[SevenNet-l3i5 (machine-learned potential)] Sn2Ge2AsO7 (Cm), far pair: interaction energy of the pair (negative for attraction) = -1.258 eV